Task: estimate the GGA-PBEsol result for the (110) surface of RuCoAl2 [P4/mmm] (thickness t = 4.1 Å).
Answer: DOS within ~0.2 eV of EF 1.460 states/eV per atom

Q: What does r²SCAN give for a (001)-oriented film of NiS (nickel(II) sulfide) (thickness t ≈ 14 Å)?
A: The DOS within ~0.2 eV of EF is 0.765 states/eV per atom.

Q: What does GGA-PBEsol give for a (110)-oriented film of ordered CoGa0.5Al0.5 (thickness t ≈ 8 Å)?
A: The DOS within ~0.2 eV of EF is 0.748 states/eV per atom.

Task: estimate the GGA-PBEsol result for the (11-20) surface of Hf4CN3 [R-3m] (thickness t = 4.8 Å).
Answer: DOS within ~0.2 eV of EF 0.529 states/eV per atom

Task: estimate the r²SCAN result for Al (aluminum).
Answer: DOS within ~0.2 eV of EF 0.349 states/eV per atom and ⟨vF⟩ 15.40 10⁵ m/s

Q: What does r2SCAN+SOC give for a (11-20)-oriented film of TaSiC2 (slab thickness of about 10 Å, indexed in the ordered cell, Ta atoms nearest the surface replaced with Zr)?
A: The DOS within ~0.2 eV of EF is 0.281 states/eV per atom.

Q: What does r²SCAN give for the (10-10) surface of YAuSn [P63mc] (thickness t = 8.2 Å)?
A: The DOS within ~0.2 eV of EF is 0.440 states/eV per atom.

Q: What does DFT-LDA give for a free-standing 2D crystal of TiVSe2Te2 [Pm] (thickness of 2 layers)?
A: The DOS within ~0.2 eV of EF is 0.671 states/eV per atom, the electron spin polarization in an energy window around EF is 33.08 % and the maximum atom-resolved spin moment is 0.882 Bohr magnetons.

Q: What does r²SCAN give for the (101) surface of CuO (cupric oxide) [P42/mmc] (thickness t = 5.0 Å)?
A: The DOS within ~0.2 eV of EF is 0.580 states/eV per atom.

Task: estimate the DFT-LDA result for the (100) surface of ScZr3Si4 [Imm2] (thickness t = 7.6 Å).
Answer: DOS within ~0.2 eV of EF 0.686 states/eV per atom

Q: What does GGA-PBE give for the (11-20) surface of B4N2AsP [R3m] (4.5 Å film)?
A: The DOS within ~0.2 eV of EF is 0.154 states/eV per atom.

Q: What does GGA-PBE give for the (110) surface of RhCoAl2 [P4/mmm] (thickness t = 4.2 Å)?
A: The DOS within ~0.2 eV of EF is 0.980 states/eV per atom, the electron spin polarization in an energy window around EF is -41.87 % and the maximum atom-resolved spin moment is 0.893 Bohr magnetons.

Q: What does PBE+rVV10L give for the (001) surface of CrB-type CaSi [Cmcm] (9.7 Å film) (remark: doubtful)?
A: The DOS within ~0.2 eV of EF is 0.248 states/eV per atom.

Q: What does optB88-vdW give for a free-standing 2D crystal of 2H-tantalum disulfide [P63/mmc] (thickness of 2 layers)?
A: The DOS within ~0.2 eV of EF is 0.766 states/eV per atom.

Task: estimate the DFT-LDA result for the (100) surface of Ti2BC [P21/m] (thickness t = 13.1 Å).
Answer: DOS within ~0.2 eV of EF 0.296 states/eV per atom

Q: What does GGA-PBE give for ThCr2Si2-type BaRu2As2?
A: The DOS within ~0.2 eV of EF is 0.366 states/eV per atom.

Task: estimate the GGA-PBE result for Nb (niobium).
Answer: DOS within ~0.2 eV of EF 1.531 states/eV per atom and ⟨vF⟩ 5.542 10⁵ m/s

Task: estimate the r²SCAN result for a (111)-oriented film of Rh (rhodium) (thickness t ≈ 11 Å).
Answer: DOS within ~0.2 eV of EF 1.458 states/eV per atom

Q: What does GGA-PBEsol give for the (110) surface of Mn [Fm-3m] (13.5 Å film) (remark: doubtful)?
A: The DOS within ~0.2 eV of EF is 1.417 states/eV per atom.

Q: What does GGA-PBE give for the (010) surface of ordered MoAs0.5P0.5 [Pmc21] (thickness t = 12.8 Å)?
A: The DOS within ~0.2 eV of EF is 0.621 states/eV per atom.

Q: What does GGA-PBEsol give for MoSi2-type Ti2Pd?
A: The DOS within ~0.2 eV of EF is 0.619 states/eV per atom and the ⟨vF⟩ is 4.235 10⁵ m/s.

Q: What does r2SCAN+D3(BJ) give for a sheet of ZrTiSe4 [P2/m] (3 layers) (remark: doubtful)?
A: The DOS within ~0.2 eV of EF is 0.111 states/eV per atom.

Q: What does r²SCAN give for the (010) surface of W2MoGeSi5 [Cm] (thickness t = 4.6 Å)?
A: The DOS within ~0.2 eV of EF is 0.472 states/eV per atom.

Q: What does GGA-PBE give for the (110) surface of C11b Hf2Cu (thickness t = 6.6 Å)?
A: The DOS within ~0.2 eV of EF is 1.254 states/eV per atom.